First-principles data

half-Heusler TaFeSb, element: Sb; r²SCAN, harmonic; square root of the one-axis MSD of antimony atoms at 298 K calculated with the r²SCAN functional: 0.057 Å
tolovkite (IrSbS) (space group P2_13), element: Sb; r²SCAN, harmonic; square root of the one-axis MSD of antimony atoms at 298 K calculated with the r²SCAN functional: 0.057 Å